First-principles data

HSE06 predicts that tetragonal K$_{2}$Ca$_{2}$BiAs in No. 99 (+1.5% (001) biaxial strain, out-of-plane dimension fixed) has a calculated bandgap energy of 1.6 eV.